Calculated properties

1. HfTi₅N₆ (C2/m): DFT (LDA) unit-cell edge length a 9.914 Å, unit-cell edge length b 2.997 Å, c-axis length 8.463 Å, mass density 7.328 g cm⁻³, avg. NN distance r_NN 2.076 Å, angle β between the conventional lattice vectors a and c 115.2 °
2. CaMgSi (Pnma), neutral Mg vacancy, 24-atom cell, from the pure elements: DFT (PBEsol) formation energy 1.95 eV
3. MgS₂ (R3̄m): DFT (r2SCAN) theoretical VBM–CBM gap 1.36 eV
4. Ta₃CN₂(010) surface (Cm), d_slab = 7.4 Å: DFT (PBEsol) specific surface energy 3.26 J/m²
5. beta-Y₂Si₂O₇(110) surface (C2/m), d_slab = 5.4 Å: PBE0@PBE electron affinity (EA) 1.63 eV
6. MgZnCl₄ (C2/m): PBE+D3(BJ) (remark: without LO-TO splitting) maximum zone-center phonon frequency (no LO-TO splitting) 325 cm^-1
7. AuZn(101̄0) surface (P6₃/mmc), d_slab = 13.6 Å: RPBE electronic density of states near the Fermi level (within about 0.2 eV) 0.287 states/eV per atom
8. SrPbTi₂O₆ (Pmm2), nitrogen dopant on an oxygen site (site 2 of 4), x_N = 8.33%: WC total magnetization of the cell 1 μ_B, max. atomic spin moment m_s 0.219 μ_B